Calculations on cubic NaBaHfBiO<sub>6</sub> (space group F-43m, No. 216) (uniaxially strained by -0.75% along [110]) with r2SCAN yield a computed band gap of 1.98 eV.

With GW (G₀W₀@PBEsol), we obtain for monoclinic BaTiO<sub>2</sub>S (space group Pm, No. 6) (uniaxially strained by -0.8% along [010]) a computed band gap of 3.44 eV.

Calculations on MoNi2Sn (space group Fm-3m) (+1.5% biaxial strain in the (001) plane) with PBEsol yield a computed band gap of 0.00 eV.

With r2SCAN, we obtain for spinel NiIn<sub>2</sub>S<sub>4</sub> (uniaxially strained by -2.25% along [111]) a computed band gap of 0.00 eV.

With PBE, we obtain for trigonal Ti<sub>2</sub>YScO<sub>6</sub> (space group P3m1, No. 156) a computed band gap of 0.00 eV.

With r2SCAN, we obtain for cubic RbHgF<sub>3</sub> (space group Pm-3m, No. 221) a computed band gap of 1.01 eV.

With PBE+D3, we obtain for Ca2PbSnF8 (space group P4mm) a computed band gap of 3.48 eV.

With GLLB-SC, we obtain for In2AlPAs2 (space group Cm) a computed band gap of 1.67 eV.